{"formula": "C10H8O6Zn(111) surface", "sg": "C2/c", "case": "terminated by H (out of HC2), with H (out of H2C2), HC (out of ZnHCO3), H, H, HO, C, ZnO3 (out of ZnHCO3), HC2 (out of H2C2), 2 C (out of HC2) and HO2 beneath", "xc": "r2SCAN+rVV10", "empty surface state depth below EC [eV]": 0.20, "scalar surface stress ½ Tr f (positive if tensile) [N/m]": -0.3}